## *Ni(CH2CHCH2)2 + *H → *Ni(CH2CHCH2) + *CH3CHCH2 on Ni(111)
rev-vdW-DF2 results
remark: the saddle is only one stage's, and another may be higher; DFT didn't follow the whole path
TS Ni···C distance (bond cleavage): 2.07 Å
TS C···H distance (bond formation): 1.51 Å
rigid-slab imaginary frequency at the first-order saddle point, given as a positive number: 967 cm-1
transition-state net Bader charge of the adsorbate: -0.45 e
ZPVE correction to the forward barrier height: -0.02 eV

## elementary step Ni(CH2CHCH2)2* + H* → Ni(CH2CHCH2)* + CH3CHCH2* on Ni/Si-terminated NiSi(111)
rev-vdW-DF2 results
remark: a much lower path may exist
TS Ni···C distance (bond cleavage): 2.15 Å
TS C···H distance (bond formation): 1.85 Å
rigid-slab imaginary frequency at the first-order saddle point, given as a positive number: 146 cm-1
transition-state net Bader charge of the adsorbate: -0.89 e
ZPVE correction to the forward barrier height: -0.06 eV

## the reaction Ni(CH2CHCH)* → Ni* + CH2CHCH* on Al/Ni-terminated NiAl(110) precovered with 6.4 Al(CH3) per nm², 0.94 nm² cell
rev-vdW-DF2 results
remark: the barrier may be far too high, as the path may not begin at the reactant's lowest pose; the saddle has no imaginary mode on a rigid slab; the barrier may be too low, as DFT didn't follow the whole path
TS Ni···C distance (bond cleavage): 2.77 Å
ZPVE correction to the forward barrier height: -0.05 eV